Calculations on the band of the antisymmetric deformation of CH3 bonded to Si (6 modes per cell) at the reacting site before the step O-SiMe3* + Sn(NMe2)4 → O-Sn(NMe2)3* + SiMe3(NMe2) (earlier: SiMe3(NMe2) binds at O-H and loses NMe2 as HNMe2) on (101)-oriented alpha-cristobalite SiO2 with 4.9 Q3 Si-OH surface sites per nm² (1.6 nm² surface cell) with rev-vdW-DF2 (remark: such values missed their lab check in r2SCAN+rVV10) yield a mean harmonic wavenumber weighted by IR intensity of 1414 cm⁻¹.